Simulation summary

| formula | symmetry | case | functional | remark | result |
|---|---|---|---|---|---|
| SbAs | Imm2 | - | LDA | doubtful | mean density of states in a window of roughly ±0.4 eV centred on E$_{F}$ 0.144 states/eV per atom |
| HfVSe4 | P21/m | spins alternating (010) planes | r2SCAN+D3(BJ) | - | mean density of states in a window of roughly ±0.4 eV centred on E$_{F}$ 0.448 states/eV per atom; spin polarisation of the electronic states near the Fermi level 6.99 %; maximum local spin moment 1.331 Bohr magnetons |
| Ni2Si | Pnma | -1% uniaxial strain along [010] | r2SCAN+rVV10 | - | mean density of states in a window of roughly ±0.4 eV centred on E$_{F}$ 0.387 states/eV per atom; total energy per atom referenced to zero strain 0.732 meV atom⁻¹; uniaxial stress (tension positive) -2.528 GPa |
| TaNbC$_{2}$ | Pm | - | WC | - | mean density of states in a window of roughly ±0.4 eV centred on E$_{F}$ 0.343 states/eV per atom |